DFT results

1. C2H8CdN4O8Re2S2 (P21/c, no. 14): r²SCAN+rVV10 electron occupation of the 2p subshell per oxygen atom 4.7, VBM-referenced center of mass of the occupied O 2p partial DOS -3.55 eV, electron occupation of the 2p subshell per nitrogen atom 4.0, VBM-referenced center of mass of the occupied N 2p partial DOS -5.78 eV, electron occupation of the 1s subshell per hydrogen atom 0.5, VBM-referenced center of mass of the occupied H 1s partial DOS -8.04 eV
2. C6HF3N4 (P212121, no. 19): r²SCAN+rVV10 electron occupation of the 2p subshell per carbon atom 2.2, VBM-referenced center of mass of the occupied C 2p partial DOS -5.55 eV, electron occupation of the 1s subshell per hydrogen atom 0.5, VBM-referenced center of mass of the occupied H 1s partial DOS -8.73 eV, electron occupation of the 2p subshell per nitrogen atom 3.5, VBM-referenced center of mass of the occupied N 2p partial DOS -3.65 eV